We ran PBEsol on gamma''-NbNi3 (I4/mmm) (+2% uniaxial strain along [001]) and found that its DOS within ~0.2 eV of EF is 0.414 states/eV per atom, its mean Fermi speed is 4.041 10⁵ m/s, its strain energy per atom is 3.170 meV atom⁻¹ and its uniaxial normal stress (compression negative) is 4.499 GPa.